At the LDA level, Pb<sub>2</sub>ZrTiO<sub>6</sub> (PZT 50/50) (Pmm2, #25) (+3.38% shear strain between [100] and [001]) shows an E<sub>strain</sub> of -0.096 meV per atom and a stress in shear of 0.941 GPa.